First-principles data

Cr6C5 (C2/m) by PBEsol => minimum optical phonon frequency ω_min at the Γ point (imaginary modes negative) 174.1 cm^-1
MnNb4 (I4/m) by HSE06 => minimum optical phonon frequency ω_min at the Γ point (imaginary modes negative) 151.1 cm^-1
Zn4SbP3Br4 (Cm) by PET-OMAD-S+D3(BJ) (machine-learned potential) => minimum optical phonon frequency ω_min at the Γ point (imaginary modes negative) 42.77 cm^-1
AuAgMo16 (C2/m) by PET-MAD-S 1.6 (machine-learned potential) => minimum optical phonon frequency ω_min at the Γ point (imaginary modes negative) 78.68 cm^-1
Re3FePdNi3 (P4mm) by SevenNet-l3i5 (machine-learned potential) => minimum optical phonon frequency ω_min at the Γ point (imaginary modes negative) 33.85 cm^-1
BaSrZr2O6 (Pmm2), on the lattice of BaSrTi2O6 by PBEsol => minimum optical phonon frequency ω_min at the Γ point (imaginary modes negative) -40.56 cm^-1, orientationally averaged electronic relative permittivity ε_r,∞ 4.844, long-wavelength index of refraction (isotropic average) 2.201
Ga4In3N3As4 (R3m) by PET-OMat-S (machine-learned potential) => minimum optical phonon frequency ω_min at the Γ point (imaginary modes negative) 14.39 cm^-1
SnMgCs2S4 (I-42m) by r2SCAN => minimum optical phonon frequency ω_min at the Γ point (imaginary modes negative) 41.07 cm^-1
VKHFI2 (Pmmm) by SevenNet-0 (machine-learned potential) => minimum optical phonon frequency ω_min at the Γ point (imaginary modes negative) 32.75 cm^-1
GaNaAsH (P63mc) by r2SCAN => minimum optical phonon frequency ω_min at the Γ point (imaginary modes negative) 49.98 cm^-1
BiAg3Ca3P2 (P-6) by LDA => minimum optical phonon frequency ω_min at the Γ point (imaginary modes negative) 64.97 cm^-1
Pb7S6Se (R-3) by PET-MAD-S 1.6 (machine-learned potential) => minimum optical phonon frequency ω_min at the Γ point (imaginary modes negative) 42.44 cm^-1